First-principles data

[r2SCAN] ClIPb in Pnma: total magnetic moment per atom = 0.00 Bohr magnetons per atom
[r²SCAN+rVV10] LiNSr in Pnma (remark: without LO-TO splitting): ω_max(Γ) = 597 cm^-1
[r2SCAN] Be2AlF7 in R-3: electronic part of the relative permittivity (ε_el) = 1.74
[r2SCAN] GaOs3U2 in P6_3/mmc: spin polarization of the current (negative for minority spin) = -10 %, minimum directional plasma frequency = 2.44 eV, ω_p (maximum over directions) = 3.38 eV, ρ_0λ = 16.0 10⁻¹⁶ Ω m², ρ_0λ along the optimal transport axis = 11.1 10⁻¹⁶ Ω m², (ρλ)_max (worst axis) = 20.5 10⁻¹⁶ Ω m²
[r2SCAN] Al2O6ThYb in Pmn2_1: modulus of rigidity = 115 GPa, elastic modulus (E) = 290 GPa
[r²SCAN+rVV10 with independent particles and HSE06's gap, at long wavelengths] Cl4Cs2I2Te in I4/mmm: zero-frequency birefringence at the independent-particle level = 0.449, zero-frequency IPA refractive index n(0) = 2.23
[r2SCAN] ordered LiMg0.5Cd0.5 in Fm-3m: minimum over directions of the r2SCAN phonon-limited resistivity ρ at 300 K = 8.09 micro-ohm cm, ratio of the largest to the smallest principal resistivity calculated with r2SCAN = 1, phonon-limited resistivity at 77 K from the Ziman formula (r2SCAN) = 1.33 micro-ohm cm, phonon-limited (1/ρ)(dρ/dT) at T = 300 K from r2SCAN = 0.37 % per K, electron transport lifetime τ_tr at 300 K (Drude model, r2SCAN) = 11.0 fs, ħω_p (r²SCAN) = 7.42 eV
[r2SCAN] NiP2Si in P-4m2: E_form = -0.32 eV per atom